Computed values

r²SCAN+rVV10 gives PbSiC₃ (space group R3m) (on the lattice of GeSiC3) an average nearest-neighbor distance of 1.776 angstrom and a mean distance between the Pb site and its first-shell neighbors of 2.160 angstrom.
r2SCAN gives Zr₃NO (space group R3̄) (+1.12% shear strain between [1-100] and [0001]) an average nearest-neighbor distance of 2.249 angstrom, a shortest N–neighbor distance in the first coordination shell of 2.237 angstrom and a d_max from N to its first coordination shell of 2.297 angstrom.